* diamond cubic Si (space group Fd-3m), In on Si's site next to a vacancy of Si, charge 0, spin 1/2, about C2h symmetry, nucleus: Si with 4 Si at 2.36 to 2.38 Å, 3.93 Å from the atom with the most spin, mean of 2 alike: HSE06 (remark: sensitive to the k-mesh; the isotropic part lacks core polarization) Fermi-contact hyperfine coupling a for silicon-29 -10.4 MHz, axial spin-dipolar term b of the ²⁹Si A-tensor (A∥ = a_iso + 2b) -1.98 MHz